(100) face of silicon, 2×1 reconstructed and covered with one chlorine per dimer atom, after 0.8 chlorine atoms per square nanometer are swapped for fluorine, recoil ejection of F from the surface, outward normal impulse on the fluorine atom, bound to 1 surface silicon atom and recessed 0.44 Å from the highest atom, 1.18 nm² simulation cell at 0 K by DFT-r2SCAN (remark: on a coarse k-mesh that may miss the band edges) => theoretical band gap of the slab (before the kick) 1.53 eV